Computed values

Formula & Case & Method & Remark & Activation energy from the adsorbed state [eV] & TS energy relative to isolated reactants [eV] & Reverse activation barrier [eV] \\
\hline
α-cristobalite SiO2(101) with 4.9 single silanols per nm² & etch step (*O)3SiF + HF(g) → (*O)2SiF2 + *OH (HF breaking the Si-O back bond; biaxially strained by +4%), 1.76 nm² cell & HSE06-D3(BJ)//r2SCAN+rVV10 with a ωB97M-V cluster correction & r2SCAN+rVV10 missed its lab check on barriers; a higher saddle may lie on the way & 1.68 & 0.94 & 1.21 \\